Calculated properties

crystal & symmetry & functional & calculated minimum direct band gap [eV] \\
\hline
rhombohedral Li$_3$CuCl$_4$ & #160 & r²SCAN50+SOC & 7.131 \\